Computed values

| Crystal | Space group | Theory | Remark | Alloy formation enthalpy from the I-42d parent compounds Hg2SeTe and Hg2STe [meV atom⁻¹] |
|---|---|---|---|---|
| Hg8 S1 Se3 Te4 | C2 | ωB97X | doubtful: it includes the strain energy of another functional's geometry | 1.100 |